Computed values

According to HSE, Ca3Cu2Be2P4 (space group P-3m1) has a theoretical least direct gap of 1.44 eV, a density of 3.34 g/cm³ and an energy above competing phases of 35 meV/atom.

As measured, ZrO2 (P42/nmc) has a density of 6.1 g/cm³ (tetragonal). As measured, ZrO2 (tetragonal, P42/nmc) has a smallest direct gap of 5.87 eV (film, nanostructure, 5 nm layers in Al2O3 nanolaminate, Al2O3 absorption subtracted, optical transmission and reflection). At the HSE level, ZrO2 (space group P42/nmc) shows a theoretical least direct gap of 5.84 eV, a density of 6.11 g/cm³ and an energy above competing phases of 33 meV/atom.

At the HSE level, Li5MgSnSb (lithium magnesium tin antimonide) (space group R3m) shows a theoretical least direct gap of 1.24 eV.

At the HSE level, Ba1 F6 Si1 (space group R-3) shows a theoretical least direct gap of 10.51 eV.

According to r²SCAN, B2 O3 (space group I-42d) has a theoretical least direct gap of 7.80 eV.

According to HSEsol, MgZnBe4N4 (magnesium zinc beryllium nitride) (space group P2/m) has a theoretical least direct gap of 5.09 eV, a density of 4.05 g/cm³ and an energy above competing phases of 34 meV/atom.

At the r2SCAN+rVV10 level, ZnCo4S5 (zinc cobalt sulfide) (space group Cmc2_1) shows a theoretical least direct gap of 0.60 eV.

At the r²SCAN level, Ca2TiReO6 (calcium titanium rhenium oxide) (space group C2/m) shows a theoretical least direct gap of 0.68 eV.